Calculated properties

According to r²SCAN, C2GaTa4 (space group Cmcm, orthorhombic) has an incompressibility of 250 GPa.
According to r²SCAN, B4Co4MgSc (space group Cmmm, orthorhombic) (elements: metals) has a minimum swap energy ΔE_swap over pairs of unlike atoms of -0.13 eV.
At the r2SCAN+rVV10 level, langasite-type Ga5La3O14Zr shows a heat of formation of -2.92 eV atom⁻¹.
At the r²SCAN level, the (001) facet of S2Sc3Se2 (space group C2/m, monoclinic) (remark: on (001), next to Sc and Se) shows a dissociation barrier of adsorbed H2 (r2SCAN) of 1.72 eV, a r2SCAN H2(g) dissociative chemisorption barrier of 1.523 eV, a r2SCAN energy of H2 fragments coadsorbed on neighboring sites of 0.74 eV and an ETS for H2 dissociation in r2SCAN of 1.52 eV.
According to HSE06+D3, BeCd3Te4 (space group P-43m, cubic) has a magnetic moment of 0.00 μ_B/atom.
According to r²SCAN, CuTa2 (space group P4/nmm, tetragonal) has an average surface energy of the equilibrium crystal shape of 2.52 J/m², a fraction of the Wulff shape covered by the predominant {hkl} family of 29 %, a degree of flatness of the equilibrium particle shape of 1.085, an elongation of the Wulff polyhedron of 1, a Wulff shape sphericity Ψ of 0.96 and a ΔEf (5 nm particle) of 0.344 eV atom⁻¹.
At the r2SCAN+rVV10 level, N4Sr4Zr (space group P-1, triclinic) shows a volume of 19.5 Å³ per atom.
At the r²SCAN level, a neutral missing N atom in GdHf2N3 (space group P-3m1, trigonal) shows a vacancy-induced change in total magnetic moment of 0.01 μ_B.
According to r²SCAN, the (031) facet of Cu3In4N5Sr8 (space group Immm, orthorhombic) has a specific surface energy of 0.79 J/m².
At the derived from HSE06, and from the study of self-trapping (r2SCAN, with the carrier's self-interaction removed), with any spin-orbit correction level, matlockite-type SrClF (space group P4/nmm) shows a calculated Eg (incl. any SOC shift) − STH level depth of 4.33 eV.
At the r²SCAN level, Au2Ge2Nd (space group I4/mmm, tetragonal) (remark: 4f moments left out) shows a magnetic moment of 0.00 μ_B/atom.
At the HSE level, Gd2O5Zr (space group P21/c, monoclinic) shows a calculated bandgap of 5.48 eV.
At the r²SCAN level, the (100) surface of Zr2SeS2 (space group Fddd) shows an electron work function of 3.99 eV.
At the HSE level, O6Sc2Sr3 (space group R-3c, rhombohedral) shows a calculated smallest direct band-gap energy Eg,dir of 5.31 eV and a calculated SOC-corrected band gap of 5.21 eV.
According to r2SCAN+rVV10, a neutral Te vacancy in BiSb2Te3 (space group P-3m1) (Te-rich) has a formation energy of 1.63 eV.
According to r²SCAN, enargite-type Cu3PS4 has a heat of formation of -0.38 eV atom⁻¹.